Calculated properties

Ag-Zn-In compound Ag<sub>2</sub>ZnIn (I4/mmm, tetragonal), (100) slab, 8.3 Å slab; GAM; N(E) within ~0.2 eV of E<sub>F</sub>: 0.356 states/eV per atom